Calculated properties

ZnSiPSb (Cc), under biaxial strain of +1.5% in the (001) plane, other dimensions fixed
functional: CHGNet 0.3.0 (machine-learned potential)
energy difference ΔE with respect to the unstrained lattice: 4.097 meV atom⁻¹
mean in-plane stress σ∥ (positive = tensile): 1.823 GPa

Li3Sb (Fm-3m), +2.4% shear strain between [110] and [001]
functional: AM05
energy difference ΔE with respect to the unstrained lattice: 1.533 meV atom⁻¹
τ: 1.201 GPa

B19 TiPt (Pmma), under biaxial strain of +2% in the (001) plane, other dimensions fixed
functional: EAM (force field)
energy difference ΔE with respect to the unstrained lattice: 13.26 meV atom⁻¹
mean in-plane stress σ∥ (positive = tensile): 6.188 GPa

AgTeF6 (Fm-3m), under biaxial strain of +2.4% in the (111) plane, other dimensions fixed
functional: PET-MAD-S 1.6 (machine-learned potential)
energy difference ΔE with respect to the unstrained lattice: 5.269 meV atom⁻¹
mean in-plane stress σ∥ (positive = tensile): 1.608 GPa

AgZnVO4 (I-4), (100) in-plane biaxial strain of -0.8%
functional: r²SCAN+rVV10
energy difference ΔE with respect to the unstrained lattice: 0.365 meV atom⁻¹
mean in-plane stress σ∥ (positive = tensile): -0.488 GPa

CoNi2 (I4/mmm), (001) in-plane biaxial strain of -0.5%
functional: SevenNet-0 (machine-learned potential)
energy difference ΔE with respect to the unstrained lattice: 0.348 meV atom⁻¹
mean in-plane stress σ∥ (positive = tensile): -1.056 GPa

wurtzite MgSe (P63mc), -4.5% biaxial strain in the (10-10) plane, other dimensions held
functional: r2SCAN
energy difference ΔE with respect to the unstrained lattice: 39.31 meV atom⁻¹
mean in-plane stress σ∥ (positive = tensile): -5.767 GPa

CsK2InCl6 (R3), (0001) in-plane biaxial strain of +1%
functional: r2SCAN
energy difference ΔE with respect to the unstrained lattice: 0.500 meV atom⁻¹
mean in-plane stress σ∥ (positive = tensile): 0.230 GPa